First-principles data

Calculations on TiRhCuGa (F-43m) (on the lattice of TiRhCuSn) with DFT (r2SCAN) yield a frequency of the lowest Γ-point optical mode (negative values denote imaginary frequencies) of 54.72 cm-1.
Calculations on stannite CdCu2GeTe4 with DFT (r2SCAN) yield a frequency of the lowest Γ-point optical mode (negative values denote imaginary frequencies) of 43.92 cm-1.